Simulation summary

Task: estimate the r2SCAN+D3(BJ) result for RuNO2F6 (Cmmm, No. 65) (at 4.5 GPa).
Answer: longest N bond length in the first coordination shell 1.113 Å and (V − V0)/V0 -12.77 %

Task: estimate the r2SCAN result for Y2C3N6 (C2/m) (-2.4% biaxial strain in the (001) plane).
Answer: longest N bond length in the first coordination shell 1.240 Å and perpendicular strain ε⊥ along the (001) normal 0.888 %

Task: estimate the HSE06 result for ScIn2AlN4 (Cmmm, No. 65) (at 4.5 GPa).
Answer: longest N bond length in the first coordination shell 2.348 Å and (V − V0)/V0 -1.988 %

Q: What does r2SCAN give for Hf2ZrTi3N6 (C2/m, No. 12) (at 6 GPa)?
A: The longest N bond length in the first coordination shell is 2.242 Å and the (V − V0)/V0 is -2.091 %.

Q: What does HSE06 give for Sc6AlN7 (Immm, No. 71)?
A: The longest N bond length in the first coordination shell is 2.260 Å.

Task: estimate the r2SCAN result for beta-NbNO (+1% biaxial strain in the (010) plane).
Answer: longest N bond length in the first coordination shell 2.226 Å and perpendicular strain ε⊥ along the (010) normal -0.646 %

Task: estimate the r2SCAN result for PNO (I212121, No. 24) (-2% biaxial strain in the (010) plane).
Answer: longest N bond length in the first coordination shell 1.559 Å and perpendicular strain ε⊥ along the (010) normal 0.122 %

Q: What does PBEsol give for Al4NP3 (Amm2) (+0.75% biaxial strain in the (001) plane)?
A: The longest N bond length in the first coordination shell is 2.121 Å and the perpendicular strain ε⊥ along the (001) normal is -0.907 %.

Q: What does r2SCAN+D3(BJ) give for AgNCO (P21/m, No. 11) (+1% biaxial strain in the (001) plane)?
A: The longest N bond length in the first coordination shell is 1.198 Å and the perpendicular strain ε⊥ along the (001) normal is -0.880 %.

Task: estimate the r2SCAN result for GaAl2B2N5 (Imm2, No. 44) (at 2 GPa).
Answer: longest N bond length in the first coordination shell 1.921 Å and (V − V0)/V0 -0.768 %

Task: estimate the r2SCAN result for ordered Sc0.25Al0.75N (Amm2, No. 38) (at 4 GPa).
Answer: longest N bond length in the first coordination shell 2.049 Å and (V − V0)/V0 -2.018 %

Q: What does r2SCAN give for ordered Sc0.5In0.5N (Pmmn, No. 59) (at 4 GPa)?
A: The longest N bond length in the first coordination shell is 2.321 Å and the (V − V0)/V0 is -1.918 %.

Task: estimate the r2SCAN result for beta-NaFeO2-type MgSiN2.
Answer: longest N bond length in the first coordination shell 1.758 Å

Q: What does r2SCAN give for ordered Ga0.5Al0.5N (Pmc21, No. 26) (-2% biaxial strain in the (001) plane)?
A: The longest N bond length in the first coordination shell is 1.956 Å and the perpendicular strain ε⊥ along the (001) normal is 0.995 %.

Task: estimate the r2SCAN+rVV10 result for HgCN2 (P21/c, No. 14) (+2.4% uniaxial strain along [001]).
Answer: longest N bond length in the first coordination shell 1.280 Å and average Poisson strain -0.539 %